First-principles data

When a (100)-oriented LaNi2P2 surface (space group No. 139) (d_slab = 5.9 Å) is calculated with SevenNet-l3i5 (machine-learned potential), the γ_surf is 1.01 J m-2.
When the (010) facet of dialuminum triselenide (Al2Se3) (space group No. 9) (d_slab = 13.4 Å) is calculated with SCAN (remark: doubtful: it includes the strain energy of another functional's geometry), the γ_surf is 0.48 J m-2.